CaPtGe (P-62m); HSE06 hybrid DFT; DOS within ~0.2 eV of EF 0.309 states/eV per atom
Ir₂Ta (Cmmm, No. 65), (0 1 0) face, 12.0 Å film; DFT (PBEsol); DOS within ~0.2 eV of EF 0.637 states/eV per atom
Hf₄RuZn₃ (P4/mmm, No. 123); DFT-LDA; DOS within ~0.2 eV of EF 0.395 states/eV per atom
Ga₂Mo₂Ti (P4/mbm, No. 127); DFT (PBEsol); DOS within ~0.2 eV of EF 0.402 states/eV per atom
AlPb₂Ti₅ (I4/mcm, No. 140), (1 0 1) face, 9.3 Å film; r2SCAN meta-GGA; DOS within ~0.2 eV of EF 1.213 states/eV per atom
MoCo5 (P-62m), (10-10) surface, 7.5 Å film; DFT-LDA; DOS within ~0.2 eV of EF 1.595 states/eV per atom; spin polarization P close to the Fermi level -48.56 %; largest local spin magnetic moment μ_spin 1.412 Bohr magnetons
Hf₃Zn₂ (P4/mmm, No. 123), (1 1 0) face, 6.8 Å film; WC; DOS within ~0.2 eV of EF 1.003 states/eV per atom
HfIr₂Sc₂ (P-3m1, No. 164), (11-20) face, 4.5 Å film; r2SCAN meta-GGA; DOS within ~0.2 eV of EF 0.971 states/eV per atom